Simulation summary

Within r2SCAN meta-GGA, SrMg11Zn (C2/m) (remark: metallic, and in good metals electrons carry most of the heat) is found to have a Pugh's ductility index (B/G) of 1.47, a longitudinal sound velocity of 5.63 km/s, a transverse sound velocity of 3.36 km/s, an average elastic wave velocity vm of 3.72 km/s, a Debye temperature of 385 K and a minimum phonon thermal conductivity of 0.83 W m⁻¹ K⁻¹. Within r2SCAN meta-GGA, CePu2N4 (Fd-3m) is found to have a nearest-neighbour Ce–N distance of 2.30 Å and a nearest-neighbour Pu–N distance of 2.33 Å. K3Pm3NpS8 (R-3m) was studied in r2SCAN+rVV10, where its electron DOS effective mass equals 7.0 m_e, its conduction-band effective DOS at room temperature equals 4.7e+20 cm⁻³, its energy separation to the next conduction band of the same spin equals 0.03 eV, its hole effective mass equals 12 m_e, its density of states effective mass of holes equals 6.4 m_e and its effective valence band density of states (300 K) equals 4e+20 cm⁻³. Zr4Ru3Rh (Pmmm) was studied in r2SCAN meta-GGA, where its abs. cross section per particle volume (small sphere in water, 400–700 nm) equals 12 μm²/μm³ and its abs. cross section per particle volume (small sphere in water, 700–1350 nm) equals 5.4 μm²/μm³.